First-principles data

Ni2CoCuIn2 [P3m1], -3% biaxial strain in the (0001) plane; PBEsol; strain normal to the (0001) plane 2.481 %
ZnO [P3m1], +3.6% biaxial strain in the (0001) plane; r2SCAN; strain normal to the (0001) plane -3.560 %
Mg2AlBiO6 [R3], +1.6% biaxial strain in the (0001) plane; HSE06; strain normal to the (0001) plane -1.036 %
GeSb2Te4 [R-3m], +1.5% biaxial strain in the (0001) plane; r2SCAN; strain normal to the (0001) plane -1.700 %
In5Ga3As5Sb3 [R3m], -1.2% biaxial strain in the (0001) plane; r2SCAN; strain normal to the (0001) plane 0.576 %
Mg2CoSn [P63/mmc], +0.5% biaxial strain in the (0001) plane; r2SCAN; strain normal to the (0001) plane -0.325 %
W2MoSe6 [P-6m2], +0.75% biaxial strain in the (0001) plane; HSE06+D3; strain normal to the (0001) plane -0.280 %
CoAg [R-3m], +0.8% biaxial strain in the (0001) plane; PBEsol; strain normal to the (0001) plane -0.601 %